Simulation summary

Sn2GeSiO8 [P2/m] by r2SCAN meta-GGA (remark: doubtful: the cell and its end members may not have kept one structure) => energy of mixing from Ge3SiO8 and Sn3SiO8 in the P2/m structure 28.03 meV/atom